Simulation summary

According to r2SCAN, Na_Ga at a perfect a-type screw dislocation in the basal plane in GaN (No. 186) (Burgers vector 1/3⟨11-20⟩, line along ⟨11-20⟩, core structure: shuffle set, in the middle of a six-membered ring, one defect per 12.7 Å of line) has a nearest-neighbor distance of Na at the dislocation core, charge state -2 of 2.25 angstrom, a q_Löwdin(Na) at the dislocation core, defect charge q = -2 of 0.82 e, a distance of the lowest-energy site from the dislocation core centre, charge state -2 of 1.3 angstrom and a Voronoi excess volume, before segregation, of its most favourable core site at charge -2 of 2.1 %.